Calculations on Zn3InScO6 (space group R3m) with r²SCAN yield a hole mass (harmonic mean over directions) of 1.281 m_e.

Calculations on Sb2Mn2O7 (space group Fd-3m) with r²SCAN+rVV10 (remark: not the ground state) yield a hole mass (harmonic mean over directions) of 4.155 m_e and a largest spin moment on one atom of 2.488 μB.